First-principles data

formula; case; theory; remark; result
Si3N4 on the polar planes of Al0.25Ga0.75N; "interstitial H (charge -1; 5.4 Å into the amorphous Si3N4 from the interface at the N face (000-1) of Al0.25Ga0.75N; nearest its centre are H at 0.0 Å, Si at 1.4 Å and H at 1.7 Å) in a stack"; PBEsol on HSE06 geometries; "atoms' shifts narrowly missed their lab check; one small model of the interface; includes a wider rearrangement of the stack"; "defect-induced initial-state Si 2p core-level shift for one atom 1.4 Å from the defect center -1.35 eV; defect-induced initial-state N 1s core-level shift for one atom 2.1 Å from the defect center -0.42 eV; defect-induced initial-state N 1s core-level shift for one atom 2.3 Å from the defect center -0.48 eV; defect-induced initial-state N 1s core-level shift for one atom 2.4 Å from the defect center -2.03 eV; defect-induced chemical shift of the nitrogen 1s binding energy (initial state, one atom, lower-valued of 2 environments at 2.5 Å from the defect centre) -0.71 eV; defect-induced initial-state N 1s binding-energy shift for one atom 2.5 Å from the defect center (higher-valued of 2 site types at that distance) -0.48 eV"
HfO2/SiO2 on Si(001); "O vacancy (charge 0; 2.6 Å into the amorphous SiO2 from the SiO2/HfO2 interface nearest the channel's lower face; nearest its centre are Si at 1.4 Å, Hf at 2.0 Å and O at 2.6 Å) in a stack"; PBEsol on HSE06 geometries; "atoms' shifts narrowly missed their lab check; one small model of the interface"; "defect-induced initial-state Si 2p core-level shift for one atom 3.8 Å from the defect center 0.00 eV; defect-induced initial-state O 1s core-level shift for one atom 4.1 Å from the defect center 0.22 eV"
o-phase Hf0.5Zr0.5O2(100) on an amorphous SiO2 layer; "O vacancy with added 2 H (charge -2; 0.1 Å into the amorphous SiO2 from the interface; nearest its centre are Si at 1.0 Å, H at 1.4 Å and H at 1.5 Å) in a stack"; PBEsol on HSE06 geometries; "atoms' shifts narrowly missed their lab check; one small model of the interface; the alloy is an ordered stand-in"; "defect-induced initial-state Si 2p core-level shift for one atom 1.0 Å from the defect center -1.49 eV; defect-induced initial-state O 1s core-level shift for one atom 2.1 Å from the defect center -1.31 eV; defect-induced initial-state Hf 4f core-level shift for one atom 2.1 Å from the defect center -0.73 eV; defect-induced initial-state O 1s core-level shift for one atom 2.3 Å from the defect center -0.44 eV; defect-induced initial-state Zr 3d core-level shift for one atom 2.4 Å from the defect center -1.57 eV; defect-induced initial-state O 1s core-level shift for one atom 2.6 Å from the defect center -0.81 eV"
SiO2 layer on the (110) surface of silicon; "interstitial O (charge 0; 7.9 Å into the Si from the interface; nearest its centre are O at 0.0 Å, Si at 1.6 Å and Si at 1.6 Å) in a stack"; PBEsol on HSE06 geometries; "atoms' shifts narrowly missed their lab check; one small model of the interface"; defect-induced initial-state Si 2p binding-energy shift averaged over 4 atoms 4.0 Å from the defect center 0.05 eV
HfO2/SiO2/Si0.5Ge0.5(001) (channel strained to Si); "Si dangling bond (backed by one Ge, one O and one Si) (charge 0; spin moment 1 μB; 0.4 Å into the Si0.5Ge0.5 from the Si0.5Ge0.5/SiO2 interface at the channel's lower face; nearest its centre are Si at 0.0 Å, O at 1.6 Å and Si at 2.3 Å) in a stack"; PBEsol on HSE06 geometries; "atoms' shifts narrowly missed their lab check; one small model of the interface; the alloy is an ordered stand-in"; "defect-induced initial-state Si 2p core-level shift for one atom 4.2 Å from the defect center 0.01 eV; defect-induced initial-state Si 2p core-level shift for one atom 4.3 Å from the defect center 0.00 eV; defect-induced initial-state O 1s core-level shift for one atom 4.3 Å from the defect center 0.00 eV"
amorphous HfO2 on amorphous SiO2; "O vacancy with added 2 H (charge 0; 0.6 Å into the amorphous HfO2 from the interface; nearest its centre are H at 0.8 Å, H at 1.1 Å and Hf at 1.9 Å) in a stack"; PBEsol on HSE06 geometries; "atoms' shifts narrowly missed their lab check; one small model of the interface; includes a wider rearrangement of the stack"; "defect-induced initial-state Si 2p core-level shift for one atom 3.4 Å from the defect center 0.20 eV; defect-induced initial-state O 1s core-level shift for one atom 3.5 Å from the defect center 0.14 eV; defect-induced initial-state Hf 4f core-level shift for one atom 3.6 Å from the defect center 0.06 eV; defect-induced initial-state O 1s core-level shift for one atom 3.8 Å from the defect center -0.13 eV; defect-induced initial-state Hf 4f core-level shift for one atom 3.8 Å from the defect center -0.21 eV; defect-induced initial-state O 1s core-level shift for one atom 3.9 Å from the defect center 0.15 eV"